Calculations on Cl* on clean Au(111) (θ = 0.86 nm⁻²) with r2SCAN+rVV10 (remark: the real surface's reconstruction is left out) yield a shortest adsorbate–surface Cl–Au distance of 2.64 Å.